| compound | symmetry | theory | result |
|---|---|---|---|
| K3RuO4F | I4/mcm | r2SCAN | volume 17.4 Å3/atom |
| IrRh2Nb | P4/mmm | r2SCAN | main component V_zz of the EFG tensor at Nb 1.47 ×10²¹ V/m²; quadrupole asymmetry parameter for niobium 0.00; magnitude of C_Q(Nb) 11.4 MHz; max. NQR freq. (Nb) 1.89 MHz; main component V_zz of the EFG tensor at Rh -2.37 ×10²¹ V/m²; quadrupole asymmetry parameter for rhodium 0.73 |
| SnBiAgTe3 | P21/m | r2SCAN+rVV10 | E(VB) − E(VB−1) 0.07 eV |
| BaMg4Ag4 | I4/m | r2SCAN | unscreened Drude plasma frequency ħω_p 5.02 eV; lowest principal unscreened plasma frequency 4.53 eV; energy of the lowest plasmon mode 7.92 eV; plasmonic figure of merit −ε′/ε″ at 633 nm 1.2; fraction of incident sunlight absorbed by an opaque specimen 25 %; VLT (10 nm film) 40 % |